According to HSE06 on r²SCAN geometries, a Ga atom (bonded to 5 O; 3.62 Å from the defect) at an O vacancy holding one H (charge -1; as H on metal; the missing O was bonded to 1 Ga and 2 Zn; nearest metals Zn at 1.6 Å, Ga at 1.7 Å, Zn at 2.1 Å, Zn at 2.8 Å and Zn at 3.7 Å) in low-density a-InGaZnO4 (ρ = 5.24 g/cm³) (remark: such values missed their lab check; a learned potential made the glass; it may ionize in a larger cell; metals trap two of the electrons, and in HSE06 such forms are almost never as stable as charge +1) has a ⁷¹Ga quadrupolar coupling constant C_Q of -10.6 MHz.